Relaxed structures from a DFT study of Sn on C's site next to interstitial H in C (Fd-3m)

They can include metastable forms and reference structures, such as a clean host or a free molecule. Learned potentials proposed many of the starting structures, and made any amorphous part.

A periodic cell (C215HSn, net moment 1 μB), relaxed in HSE06:
217
Lattice="0 0 10.6793 0 -10.6793 0 10.6793 0 0" pbc="T T T"
C 0.439 -10.235 0.449
C 7.569 -10.234 0.449
C 9.345 -8.454 0.447
C 0.443 -6.678 0.449
C 7.566 -6.674 0.446
C 2.223 -4.903 0.45
C 5.786 -4.893 0.442
C 9.341 -4.898 0.445
C 0.436 -3.124 0.445
C 4.005 -3.116 0.445
C 7.561 -3.117 0.441
C 2.22 -1.338 0.447
C 5.786 -1.334 0.445
C 9.329 -1.338 0.448
C 4.007 -10.23 0.451
C 2.225 -8.45 0.453
C 5.792 -8.448 0.453
C 4.007 -6.664 0.454
C 3.116 -9.342 1.338
C 6.679 -9.341 1.336
C 10.231 -9.346 1.335
C 1.334 -7.565 1.337
C 4.9 -7.559 1.336
C 8.456 -7.566 1.336
C 3.115 -5.783 1.329
C 6.676 -5.785 1.333
C 10.231 -5.79 1.334
C 1.33 -4.019 1.324
C 4.897 -4.007 1.328
C 8.451 -4.009 1.331
C 3.112 -2.229 1.331
C 6.674 -2.228 1.327
C 10.224 -2.235 1.326
C 1.33 -0.45 1.332
C 4.895 -0.443 1.336
C 8.446 -0.448 1.326
C 2.223 -10.237 2.223
C 5.789 -10.231 2.221
C 9.324 -10.241 2.204
C 0.444 -8.459 2.228
C 7.567 -8.454 2.225
C 4.007 -8.446 2.22
C 2.226 -6.661 2.21
C 5.789 -6.675 2.224
C 9.344 -6.679 2.224
C 0.44 -4.901 2.218
C 4.007 -4.906 2.208
C 7.565 -4.898 2.221
C 2.222 -3.143 2.197
C 5.788 -3.12 2.212
C 9.339 -3.122 2.219
C 0.433 -1.352 2.203
C 4.004 -1.337 2.223
C 7.568 -1.338 2.209
C 1.339 -9.353 3.11
C 4.898 -9.337 3.112
C 8.455 -9.346 3.111
C 6.68 -7.564 3.113
C 10.236 -7.568 3.116
C 3.117 -7.528 3.084
C 1.331 -5.784 3.106
C 4.902 -5.783 3.106
C 8.454 -5.79 3.111
C 3.118 -4.036 3.083
C 6.675 -4.009 3.107
C 10.226 -4.018 3.106
C 1.33 -2.273 3.07
C 4.902 -2.235 3.094
C 8.446 -2.235 3.104
C 10.189 -0.461 3.069
C 3.105 -0.445 3.117
C 6.695 -0.448 3.09
C 0.387 -10.288 3.946
C 4.006 -10.218 4.006
C 7.569 -10.235 3.998
C 9.348 -8.459 4.003
C 2.242 -8.384 3.962
C 5.793 -8.446 4.006
C 0.44 -6.664 3.999
C 4.015 -6.658 3.997
C 7.569 -6.678 4.002
C 2.224 -4.903 3.994
C 5.794 -4.902 3.996
C 9.338 -4.901 3.999
C 4.008 -3.171 3.953
C 0.433 -3.141 3.993
C 7.565 -3.125 3.995
C 2.216 -1.401 3.955
C 9.323 -1.352 3.992
C 5.826 -1.334 3.958
C 1.126 -0.719 4.685
C 3.141 -2.308 4.822
C 4.952 -0.467 4.835
C 10.23 -9.353 4.898
C 6.682 -9.341 4.892
C 3.172 -9.168 4.861
C 8.457 -7.565 4.893
C 1.329 -7.53 4.888
C 4.929 -7.525 4.896
C 3.119 -5.779 4.89
C 6.687 -5.782 4.891
C 10.226 -5.784 4.89
C 1.328 -4.021 4.887
C 4.906 -4.025 4.881
C 8.444 -4.019 4.889
C 10.19 -2.273 4.89
C 6.689 -2.233 4.882
C 8.452 -0.45 4.889
H 1.505 -10.122 5.064
C 4.189 -1.531 5.577
C 2.173 -9.729 5.732
C 5.8 -10.231 5.785
C 9.343 -10.237 5.782
C 0.403 -8.384 5.802
C 4.06 -8.374 5.791
C 7.573 -8.45 5.785
C 2.227 -6.655 5.787
C 5.808 -6.652 5.784
C 9.33 -6.661 5.786
C 0.435 -4.903 5.784
C 4.011 -4.897 5.781
C 7.57 -4.903 5.782
C 5.824 -3.154 5.78
C 2.221 -3.144 5.781
C 9.317 -3.143 5.781
C 0.396 -1.401 5.775
C 7.567 -1.338 5.78
C 4.944 -2.277 6.643
Sn 3.049 -0.446 6.608
C 4.956 -9.279 6.7
C 8.458 -9.342 6.675
C 1.302 -9.168 6.731
C 3.132 -7.518 6.691
C 6.701 -7.54 6.679
C 10.204 -7.528 6.676
C 1.331 -5.779 6.678
C 4.907 -5.773 6.677
C 8.449 -5.783 6.675
C 3.114 -4.016 6.673
C 6.694 -4.021 6.67
C 10.203 -4.036 6.677
C 1.263 -2.308 6.7
C 8.451 -2.229 6.671
C 6.683 -0.443 6.673
C 10.237 -0.445 6.664
C 0.447 -10.218 7.565
C 7.571 -10.23 7.567
C 2.232 -8.374 7.62
C 5.831 -8.41 7.569
C 9.34 -8.446 7.566
C 0.437 -6.658 7.574
C 7.574 -6.664 7.567
C 4.017 -6.648 7.577
C 2.221 -4.897 7.571
C 5.792 -4.89 7.566
C 9.328 -4.906 7.567
C 0.393 -3.171 7.567
C 4 -3.125 7.559
C 7.565 -3.116 7.564
C 5.792 -1.33 7.558
C 9.343 -1.337 7.564
C 4.173 -10.052 7.732
C 2.017 -1.531 7.748
C 3.141 -9.279 8.515
C 6.693 -9.333 8.464
C 10.232 -9.337 8.457
C 8.456 -7.559 8.46
C 1.337 -7.525 8.488
C 4.907 -7.541 8.467
C 3.118 -5.773 8.466
C 6.679 -5.779 8.458
C 10.226 -5.783 8.461
C 1.322 -4.025 8.466
C 4.895 -4.002 8.455
C 8.448 -4.007 8.456
C 3.084 -2.277 8.503
C 6.674 -2.222 8.452
C 10.214 -2.235 8.462
C 1.276 -0.467 8.511
C 4.94 -0.414 8.5
C 8.456 -0.443 8.454
C 9.341 -10.231 9.349
C 9.344 -6.675 9.349
C 7.563 -4.893 9.346
C 5.782 -3.11 9.341
C 9.332 -3.12 9.347
C 7.565 -1.334 9.345
C 2.226 -10.231 9.36
C 5.821 -10.231 9.38
C 0.447 -8.446 9.352
C 4.01 -8.41 9.39
C 7.573 -8.448 9.351
C 2.225 -6.652 9.368
C 5.792 -6.664 9.351
C 0.437 -4.902 9.353
C 4.006 -4.89 9.352
C 2.221 -3.154 9.383
C 0.399 -1.334 9.385
C 3.999 -1.33 9.352
C 1.333 -9.341 10.241
C 8.456 -9.341 10.238
C 6.679 -7.56 10.238
C 10.233 -7.564 10.239
C 1.332 -5.782 10.246
C 4.898 -5.779 10.238
C 8.453 -5.785 10.235
C 6.672 -4.003 10.232
C 10.227 -4.009 10.234
C 1.323 -2.233 10.248
C 4.892 -2.222 10.233
C 8.447 -2.228 10.233
C 3.113 -0.443 10.242
C 6.69 -0.44 10.25
C 4.905 -9.333 10.253
C 3.119 -7.54 10.26
C 3.11 -4.021 10.254
C 10.21 -0.448 10.254

A periodic cell (C215HSn, charge +1), relaxed in HSE06:
217
Lattice="0 0 10.6793 0 -10.6793 0 10.6793 0 0" pbc="T T T"
C 0.438 -10.238 0.45
C 4.01 -10.234 0.448
C 7.571 -10.236 0.45
C 2.226 -8.451 0.45
C 9.345 -8.455 0.446
C 0.443 -6.678 0.446
C 7.567 -6.675 0.446
C 2.224 -4.904 0.45
C 5.787 -4.896 0.442
C 9.342 -4.9 0.446
C 4.005 -3.121 0.444
C 7.563 -3.12 0.442
C 2.221 -1.343 0.448
C 5.788 -1.338 0.444
C 5.793 -8.45 0.45
C 4.007 -6.664 0.452
C 0.438 -3.126 0.45
C 9.331 -1.34 0.452
C 3.119 -9.344 1.331
C 6.681 -9.344 1.334
C 10.23 -9.347 1.333
C 1.334 -7.563 1.333
C 4.903 -7.561 1.332
C 8.456 -7.566 1.335
C 3.117 -5.784 1.33
C 6.678 -5.787 1.332
C 10.233 -5.789 1.335
C 1.331 -4.014 1.334
C 4.898 -4.011 1.328
C 8.454 -4.01 1.332
C 3.115 -2.233 1.331
C 6.678 -2.231 1.328
C 10.228 -2.236 1.332
C 1.332 -0.452 1.331
C 4.9 -0.448 1.331
C 8.451 -0.45 1.329
C 2.228 -10.24 2.212
C 5.796 -10.237 2.214
C 9.331 -10.239 2.209
C 0.442 -8.454 2.218
C 7.567 -8.455 2.224
C 4.014 -8.45 2.213
C 2.227 -6.664 2.209
C 5.79 -6.676 2.222
C 9.345 -6.678 2.224
C 0.443 -4.9 2.224
C 4.007 -4.906 2.21
C 7.567 -4.9 2.221
C 2.224 -3.129 2.214
C 5.791 -3.124 2.212
C 9.343 -3.123 2.222
C 0.437 -1.347 2.213
C 4.011 -1.344 2.215
C 7.574 -1.34 2.21
C 1.338 -9.35 3.083
C 4.908 -9.343 3.1
C 8.454 -9.347 3.109
C 6.68 -7.566 3.112
C 10.236 -7.569 3.115
C 3.127 -7.533 3.079
C 1.334 -5.787 3.109
C 4.903 -5.786 3.107
C 8.456 -5.789 3.112
C 3.119 -4.033 3.088
C 6.679 -4.012 3.108
C 10.233 -4.012 3.112
C 1.33 -2.241 3.1
C 4.907 -2.24 3.091
C 8.453 -2.236 3.107
C 3.119 -0.452 3.101
C 6.7 -0.452 3.088
C 10.2 -0.46 3.079
C 0.386 -10.277 3.944
C 2.265 -8.398 3.944
C 4.03 -10.245 3.979
C 7.571 -10.238 3.997
C 5.792 -8.455 4.001
C 9.339 -8.454 4
C 0.442 -6.672 4
C 4.014 -6.667 3.996
C 7.567 -6.678 4.001
C 2.226 -4.904 3.997
C 5.793 -4.904 3.996
C 9.345 -4.9 4.001
C 4.01 -3.168 3.954
C 0.443 -3.125 4.001
C 7.571 -3.126 3.996
C 2.232 -1.363 3.979
C 5.835 -1.343 3.954
C 9.334 -1.347 3.996
C 3.168 -9.284 4.83
C 3.142 -2.299 4.824
C 1.271 -0.501 4.83
C 4.966 -0.475 4.824
H 1.364 -9.376 4.922
C 6.684 -9.344 4.89
C 10.204 -9.35 4.896
C 4.908 -7.555 4.889
C 8.454 -7.563 4.893
C 1.338 -7.537 4.896
C 3.119 -5.785 4.89
C 6.681 -5.788 4.889
C 10.23 -5.787 4.893
C 1.332 -4.017 4.89
C 4.905 -4.026 4.881
C 8.455 -4.014 4.889
C 6.693 -2.238 4.881
C 10.222 -2.241 4.889
C 8.452 -0.452 4.89
C 1.961 -9.973 5.519
C 4.183 -1.516 5.57
C 5.806 -10.236 5.782
C 9.333 -10.24 5.786
C 7.571 -8.451 5.784
C 0.386 -8.398 5.823
C 4.03 -8.433 5.79
C 2.228 -6.666 5.786
C 5.796 -6.668 5.783
C 9.331 -6.664 5.785
C 0.438 -4.904 5.784
C 4.01 -4.902 5.78
C 7.571 -4.904 5.782
C 5.821 -3.154 5.777
C 2.224 -3.139 5.782
C 9.335 -3.129 5.783
C 0.42 -1.363 5.79
C 7.569 -1.343 5.78
C 4.941 -2.274 6.644
Sn 3.089 -0.422 6.647
C 1.271 -9.284 6.726
C 4.966 -9.278 6.7
C 8.452 -9.344 6.677
C 3.119 -7.555 6.677
C 6.7 -7.542 6.677
C 10.2 -7.533 6.686
C 1.332 -5.785 6.677
C 4.9 -5.785 6.673
C 8.451 -5.784 6.675
C 3.114 -4.018 6.672
C 6.691 -4.024 6.669
C 10.209 -4.033 6.677
C 1.266 -2.299 6.7
C 8.452 -2.233 6.673
C 10.222 -0.452 6.677
C 6.685 -0.447 6.672
C 0.42 -10.245 7.588
C 7.569 -10.234 7.568
C 2.232 -8.433 7.588
C 5.835 -8.408 7.568
C 9.334 -8.45 7.572
C 0.437 -6.667 7.572
C 4.011 -6.669 7.569
C 7.574 -6.664 7.565
C 2.221 -4.902 7.568
C 5.788 -4.898 7.563
C 9.331 -4.906 7.565
C 0.396 -3.168 7.568
C 3.999 -3.127 7.557
C 7.565 -3.121 7.563
C 5.794 -1.332 7.557
C 9.336 -1.344 7.569
C 4.183 -10.024 7.741
C 2.012 -1.516 7.741
C 3.142 -9.278 8.524
C 6.693 -9.335 8.463
C 10.222 -9.343 8.466
C 1.33 -7.555 8.467
C 8.453 -7.561 8.461
C 4.907 -7.545 8.465
C 3.115 -5.785 8.458
C 6.678 -5.782 8.457
C 10.228 -5.786 8.461
C 1.323 -4.026 8.463
C 4.894 -4.007 8.452
C 8.449 -4.011 8.457
C 3.086 -2.274 8.499
C 6.674 -2.227 8.452
C 10.212 -2.24 8.465
C 1.266 -0.475 8.524
C 4.941 -0.419 8.499
C 8.452 -0.448 8.458
C 5.791 -6.666 9.35
C 9.343 -6.676 9.348
C 4.005 -4.898 9.347
C 7.563 -4.896 9.345
C 5.782 -3.115 9.34
C 9.333 -3.124 9.35
C 7.565 -1.338 9.347
C 2.224 -10.236 9.365
C 5.821 -10.231 9.379
C 9.335 -10.237 9.354
C 0.443 -8.455 9.351
C 7.571 -8.45 9.352
C 4.01 -8.408 9.393
C 2.224 -6.668 9.354
C 0.438 -4.904 9.352
C 2.219 -3.154 9.379
C 0.396 -1.343 9.393
C 3.999 -1.332 9.352
C 1.332 -9.344 10.242
C 8.455 -9.344 10.24
C 6.679 -7.562 10.237
C 10.233 -7.566 10.238
C 1.331 -5.788 10.24
C 4.898 -5.782 10.236
C 8.454 -5.787 10.236
C 3.111 -4.024 10.249
C 6.673 -4.006 10.232
C 10.229 -4.012 10.237
C 4.894 -2.227 10.233
C 8.449 -2.231 10.236
C 3.114 -0.447 10.243
C 6.691 -0.444 10.249
C 4.905 -9.335 10.252
C 3.119 -7.542 10.258
C 1.323 -2.238 10.252
C 10.209 -0.452 10.258

A periodic cell (C215HSn, charge -1), relaxed in HSE06:
217
Lattice="0 0 10.6793 0 -10.6793 0 10.6793 0 0" pbc="T T T"
C 0.439 -10.236 0.449
C 4.006 -10.231 0.449
C 7.569 -10.235 0.448
C 9.346 -8.456 0.447
C 0.443 -6.679 0.449
C 7.566 -6.675 0.445
C 2.222 -4.904 0.445
C 5.786 -4.893 0.44
C 9.341 -4.899 0.443
C 0.435 -3.124 0.442
C 4.003 -3.116 0.441
C 7.56 -3.117 0.439
C 2.219 -1.338 0.445
C 5.785 -1.333 0.443
C 9.329 -1.338 0.447
C 2.225 -8.451 0.452
C 5.791 -8.449 0.451
C 4.007 -6.665 0.452
C 3.115 -9.344 1.338
C 6.679 -9.342 1.336
C 10.232 -9.349 1.337
C 1.334 -7.567 1.338
C 4.9 -7.56 1.335
C 8.456 -7.567 1.335
C 3.115 -5.782 1.325
C 6.676 -5.785 1.331
C 10.231 -5.792 1.333
C 1.33 -4.023 1.317
C 4.896 -4.007 1.325
C 8.451 -4.009 1.33
C 3.11 -2.232 1.327
C 6.673 -2.228 1.326
C 10.225 -2.234 1.326
C 1.33 -0.451 1.333
C 4.893 -0.445 1.334
C 8.447 -0.448 1.326
C 2.224 -10.239 2.227
C 5.788 -10.232 2.22
C 9.328 -10.244 2.207
C 0.448 -8.464 2.233
C 7.569 -8.456 2.225
C 4.006 -8.445 2.219
C 2.227 -6.659 2.206
C 5.79 -6.675 2.222
C 9.345 -6.682 2.224
C 0.439 -4.903 2.215
C 4.007 -4.906 2.205
C 7.564 -4.899 2.219
C 2.219 -3.152 2.187
C 5.787 -3.12 2.21
C 9.339 -3.122 2.218
C 0.437 -1.354 2.205
C 4 -1.338 2.221
C 7.568 -1.338 2.208
C 1.346 -9.356 3.123
C 4.895 -9.338 3.113
C 8.458 -9.349 3.111
C 6.681 -7.565 3.111
C 10.238 -7.57 3.116
C 3.117 -7.523 3.08
C 1.33 -5.783 3.103
C 4.903 -5.782 3.103
C 8.454 -5.792 3.11
C 3.117 -4.037 3.078
C 6.675 -4.008 3.105
C 10.226 -4.02 3.105
C 1.337 -2.284 3.061
C 4.9 -2.236 3.091
C 8.447 -2.234 3.104
C 3.099 -0.453 3.119
C 10.202 -0.457 3.081
C 6.694 -0.448 3.089
C 2.195 -1.417 3.948
C 0.413 -10.307 3.972
C 3.999 -10.218 4.007
C 7.57 -10.236 3.998
C 9.354 -8.464 4.006
C 2.244 -8.377 3.957
C 5.793 -8.445 4.005
C 0.44 -6.662 3.998
C 4.017 -6.654 3.994
C 7.57 -6.679 4.001
C 2.224 -4.903 3.991
C 5.794 -4.902 3.994
C 9.336 -4.903 3.997
C 4.007 -3.172 3.95
C 0.431 -3.145 3.989
C 7.563 -3.124 3.993
C 9.327 -1.354 3.995
C 5.822 -1.333 3.957
C 1.138 -0.739 4.696
C 3.138 -2.311 4.815
C 4.946 -0.465 4.834
C 10.244 -9.356 4.904
C 6.682 -9.342 4.891
C 3.174 -9.135 4.863
C 8.459 -7.567 4.892
C 1.328 -7.525 4.887
C 4.937 -7.515 4.895
C 3.119 -5.776 4.888
C 6.688 -5.781 4.89
C 10.224 -5.783 4.889
C 1.326 -4.022 4.884
C 4.906 -4.024 4.878
C 8.438 -4.023 4.888
C 10.182 -2.284 4.895
C 6.687 -2.232 4.881
C 8.454 -0.451 4.888
H 1.611 -10.254 5.169
C 4.18 -1.527 5.577
C 5.797 -10.231 5.783
C 9.348 -10.239 5.782
C 2.205 -9.632 5.763
C 7.573 -8.451 5.783
C 0.399 -8.377 5.802
C 4.071 -8.358 5.786
C 2.228 -6.651 5.786
C 9.327 -6.659 5.785
C 5.812 -6.648 5.782
C 0.433 -4.903 5.782
C 4.011 -4.895 5.779
C 7.566 -4.904 5.78
C 5.82 -3.151 5.778
C 9.308 -3.152 5.777
C 2.219 -3.145 5.777
C 0.39 -1.417 5.753
C 7.566 -1.338 5.778
C 4.937 -2.271 6.64
Sn 3.004 -0.427 6.562
C 4.951 -9.281 6.696
C 8.459 -9.344 6.673
C 1.305 -9.135 6.732
C 3.136 -7.509 6.694
C 6.7 -7.541 6.677
C 10.201 -7.523 6.675
C 1.33 -5.776 6.678
C 4.908 -5.769 6.676
C 8.446 -5.782 6.673
C 3.112 -4.015 6.67
C 6.691 -4.019 6.668
C 10.199 -4.037 6.675
C 1.257 -2.311 6.696
C 8.448 -2.232 6.669
C 10.24 -0.453 6.657
C 6.68 -0.442 6.67
C 0.449 -10.218 7.557
C 7.57 -10.231 7.564
C 2.227 -8.358 7.629
C 5.827 -8.413 7.566
C 9.34 -8.445 7.565
C 0.436 -6.654 7.576
C 7.573 -6.665 7.565
C 4.018 -6.643 7.577
C 2.221 -4.895 7.57
C 5.791 -4.888 7.564
C 9.326 -4.906 7.566
C 0.392 -3.172 7.565
C 3.998 -3.122 7.556
C 7.562 -3.116 7.562
C 5.789 -1.328 7.556
C 9.342 -1.338 7.559
C 4.164 -10.065 7.722
C 2.019 -1.527 7.738
C 6.672 -2.221 8.449
C 3.138 -9.281 8.509
C 6.692 -9.334 8.462
C 10.234 -9.338 8.453
C 8.456 -7.56 8.458
C 1.337 -7.515 8.495
C 4.906 -7.542 8.464
C 3.117 -5.769 8.466
C 6.677 -5.779 8.456
C 10.224 -5.782 8.461
C 1.32 -4.024 8.464
C 4.894 -4 8.452
C 8.446 -4.007 8.454
C 3.082 -2.271 8.495
C 10.212 -2.236 8.458
C 1.276 -0.465 8.504
C 4.935 -0.413 8.493
C 8.455 -0.445 8.451
C 9.341 -10.232 9.346
C 7.572 -8.449 9.349
C 5.791 -6.664 9.349
C 9.343 -6.675 9.348
C 4.006 -4.888 9.349
C 7.562 -4.893 9.344
C 5.781 -3.109 9.339
C 9.331 -3.12 9.345
C 3.997 -1.328 9.347
C 7.564 -1.333 9.343
C 2.224 -10.231 9.356
C 5.819 -10.232 9.377
C 0.447 -8.445 9.352
C 4.008 -8.413 9.386
C 2.224 -6.648 9.37
C 0.436 -4.902 9.353
C 2.22 -3.151 9.378
C 0.399 -1.333 9.38
C 1.333 -9.342 10.24
C 8.457 -9.342 10.237
C 6.678 -7.561 10.237
C 10.232 -7.565 10.239
C 1.332 -5.781 10.246
C 4.898 -5.779 10.236
C 8.452 -5.785 10.234
C 3.109 -4.019 10.249
C 6.671 -4.003 10.23
C 10.226 -4.008 10.233
C 1.322 -2.232 10.245
C 4.891 -2.221 10.23
C 8.447 -2.228 10.231
C 3.112 -0.442 10.239
C 6.689 -0.44 10.247
C 4.904 -9.334 10.25
C 3.119 -7.541 10.258
C 10.21 -0.448 10.252
